{"formula": "amorphous SiO2 surface with an F coverage of 4.1 nm⁻²", "case": "ligand transfer F* + SiHCl(CH3)2 → H* + SiFCl(CH3)2, which hands H to a top Si atom (originally bonded to 3 O and 1 F), 1.45 nm² slab cell", "xc": "HSE06-D3(BJ)//r²SCAN+rVV10", "remark": "not checked against measurements; one patch of a glass that a learned potential made; the surface is metastable, as it has a lower form", "adsorption energy before reaction (negative if bound) [eV]": -0.55, "reaction energy (from the separated reactants to the separated products) [eV]": -0.01, "reaction energy (from the separated reactants to the adsorbed products, before desorption) [eV]": -0.45, "desorption energy of the gaseous product [eV]": 0.44}
{"formula": "Si(111) with a full layer of H, one on each top Si atom", "case": "etch step (*Si)SiBr3 + Br(g) → *Si• + SiBr4(g) (Br• breaking the last Si-Si back bond; once the site has reacted with 2 HBr), 1.15 nm² slab cell", "xc": "RPBE//r²SCAN+rVV10", "remark": "not checked against measurements; without the halogen atom's spin-orbit coupling", "adsorption energy before reaction (negative if bound) [eV]": -0.21, "reaction energy (from the separated reactants to the separated products) [eV]": -2.96}
{"formula": "HfO2(-111) (monoclinic, chlorinated surface, 9.2 Cl/nm²)", "case": "ligand transfer Cl* + Si(CH3)3(NMe2) → NMe2* + SiCl(CH3)3, which hands NMe2 to a top Hf atom (originally bonded to 4 O and 3 Cl), 1.31 nm² slab cell", "xc": "RPBE//r²SCAN+rVV10", "remark": "not checked against measurements; includes the strain of a crowded layer", "adsorption energy before reaction (negative if bound) [eV]": 0.29, "reaction energy (from the separated reactants to the separated products, in the surface's lowest form found) [eV]": 0.77}
{"formula": "fivefold-coordinated site on ScF3(100)", "case": "ligand transfer F* + CCl4 → Cl* + CFCl3, which hands Cl to a top Sc atom (originally bonded to 5 F), 1.62 nm² slab cell", "xc": "RPBE//r²SCAN+rVV10", "remark": "not checked against measurements", "adsorption energy before reaction (negative if bound) [eV]": 0.20, "reaction energy (from the separated reactants to the separated products) [eV]": 0.10, "reaction energy (from the separated reactants to the adsorbed products, before desorption) [eV]": 0.77, "desorption energy of the gaseous product [eV]": -0.67}
{"formula": "β-Si3N4(0001) with OH and NH coverages of 6.0 and 6.0 nm⁻²", "case": "etch step (*N)2Si(OH)2 + H2O(g) → (*N)Si(OH)3 + *NH (H2O breaking the Si-N back bond; once the site has reacted with 1 H2O; the site also has a dative bond to *NH2), A_cell = 1.50 nm²", "xc": "HSE06-D3(BJ)//r²SCAN+rVV10", "remark": "not checked against measurements; the surface is metastable, as it has a lower form", "adsorption energy before reaction (negative if bound) [eV]": -0.74}
{"formula": "AlN(10-10), with one NH2 on each top Al and one H on each top N", "case": "etch step *Al + *NH2 + HCl(g) → *Al-Cl + NH3(g) (HCl turning NH2 into NH3; once the site has reacted with 1 HCl), 0.93 nm² cell", "xc": "r²SCAN+rVV10", "remark": "not checked against measurements", "adsorption energy before reaction (negative if bound) [eV]": -0.34}
{"formula": "fluorine-terminated bixbyite-type Y2O3(111) with a F surface density of 3.1 nm⁻²", "case": "ligand transfer F* + SiCl2(CH3)2 → Cl* + SiFCl(CH3)2, which hands Cl to a top Y atom (originally bonded to 3 O and 3 F), 1.94 nm² slab cell", "xc": "RPBE//r²SCAN+rVV10", "remark": "not checked against measurements; the reagent may bind far more strongly at the surface's O", "adsorption energy before reaction (negative if bound) [eV]": 0.04}
{"formula": "GaSb(110) (clean surface)", "case": "etch step CH3F(g) → CH3 (on 1 Sb) + F (on 1 Ga) (CH3F breaking its C-F bond), A_cell = 1.58 nm²", "xc": "RPBE//r²SCAN+rVV10", "remark": "not checked against measurements", "adsorption energy before reaction (negative if bound) [eV]": 0.07, "reaction energy (from the separated reactants to the product) [eV]": -0.83}
{"formula": "hydroxylated anatase TiO2(001), with 4.7 terminal OH per nm²", "case": "reaction O-H* + TiCp2Cl2 → O-Ti(C5H5)2Cl* + HCl (first ligand exchange), 1.28 nm² cell", "xc": "rev-vdW-DF2//r²SCAN+rVV10", "remark": "not checked against measurements", "adsorption energy before reaction (negative if bound) [eV]": -0.82, "reaction energy (from the separated reactants to the separated products) [eV]": -0.25, "reaction energy (from the separated reactants to the adsorbed products, before desorption) [eV]": -0.50, "desorption energy of the gaseous product [eV]": 0.26}
{"formula": "(110)-oriented germanium in which every top surface atom carries one F atom", "case": "etch step (*Ge)(*GeF)2GeF + HCl(g) → (*Ge)(*GeF)GeClF + *GeHF (HCl breaking the Ge-Ge chain bond), A_cell = 1.36 nm²", "xc": "rev-vdW-DF2//r²SCAN+rVV10", "remark": "not checked against measurements", "adsorption energy before reaction (negative if bound) [eV]": -0.29, "reaction energy (from the separated reactants to the product) [eV]": 0.46}
{"formula": "clean Ge(001)-2×1", "case": "reaction Si3H8(g) → SiH(SiH3)2* + H* (dissociative adsorption; SiH(SiH3)2 goes to the Sn atom and H to the Ge atom) at neighbouring atoms of two dimers in one row (bare Ge and bare Sn), 2.56 nm² cell", "xc": "rev-vdW-DF2//r²SCAN+rVV10", "remark": "not checked against measurements", "adsorption energy before reaction (negative if bound) [eV]": -0.61}
{"formula": "fluorinated wurtzite ZnO(10-10), with 11.9 F per nm²", "case": "ligand transfer F* + Si(CH3)3(OCH3) → OCH3* + SiF(CH3)3, which hands OCH3 to a top Zn atom (originally bonded to 4 F and 1 O), 1.34 nm² cell", "xc": "RPBE//r²SCAN+rVV10", "remark": "not checked against measurements; the surface is metastable, as it has a lower form", "adsorption energy before reaction (negative if bound) [eV]": 0.85, "reaction energy (from the separated reactants to the separated products) [eV]": -0.39, "reaction energy (from the separated reactants to the adsorbed products, before desorption) [eV]": 0.24, "desorption energy of the gaseous product [eV]": -0.63, "reaction energy (from the separated reactants to the separated products, in the surface's lowest form found) [eV]": -0.42}
{"formula": "α-AlF3(01-12) with one added AlF3 unit", "case": "ligand transfer F* + AlCl3 → Cl* + AlFCl2, which hands Cl to the added Al atom (originally bonded to 5 F), 1.92 nm² cell", "xc": "RPBE//r²SCAN+rVV10", "remark": "not checked against measurements", "adsorption energy before reaction (negative if bound) [eV]": -0.96, "reaction energy (from the separated reactants to the separated products) [eV]": 0.09, "reaction energy (from the separated reactants to the adsorbed products, before desorption) [eV]": -0.52, "desorption energy of the gaseous product [eV]": 0.61}
{"formula": "fluorinated α-Al2O3(0001) with 15.3×10¹⁴ F/cm²", "case": "ligand transfer F* + TaCl5 → Cl* + TaFCl4, which hands Cl to a top Al atom (originally bonded to 3 O and 3 F), 1.37 nm² slab cell", "xc": "rev-vdW-DF2//r²SCAN+rVV10", "remark": "not checked against measurements", "adsorption energy before reaction (negative if bound) [eV]": -0.28, "reaction energy (from the separated reactants to the separated products, in the surface's lowest form found) [eV]": 0.83}
{"formula": "non-crystalline HfOF2", "case": "ligand transfer F* + SiCl2(CH3)2 → Cl* + SiFCl(CH3)2, which hands Cl to a top Hf atom (originally bonded to 6 F), 1.39 nm² slab cell", "xc": "HSE06-D3(BJ)//r²SCAN+rVV10", "remark": "not checked against measurements; one site of one small amorphous model", "adsorption energy before reaction (negative if bound) [eV]": -0.92, "reaction energy (from the separated reactants to the separated products) [eV]": -0.21, "reaction energy (from the separated reactants to the adsorbed products, before desorption) [eV]": -0.75, "desorption energy of the gaseous product [eV]": 0.54}
{"formula": "bare InAs(110)", "case": "reaction WF6 → WF5* + F* (dissociative adsorption), 1.57 nm² cell", "xc": "rev-vdW-DF2//r²SCAN+rVV10", "remark": "not checked against measurements", "adsorption energy before reaction (negative if bound) [eV]": -0.40, "reaction energy (from the separated reactants to the product) [eV]": -0.03}
{"formula": "β-ZrF4(100) with one additional formula unit of ZrF4", "case": "ligand transfer F* + Zn(C2H5)2 → C2H5* + ZnF(C2H5), which hands C2H5 to the added Zr atom (originally bonded to 6 F), 1.54 nm² slab cell", "xc": "RPBE//r²SCAN+rVV10", "remark": "not checked against measurements", "adsorption energy before reaction (negative if bound) [eV]": 0.34, "reaction energy (from the separated reactants to the adsorbed products, before desorption) [eV]": 0.69, "reaction energy (from the separated reactants to the separated products, in the surface's lowest form found) [eV]": 1.04}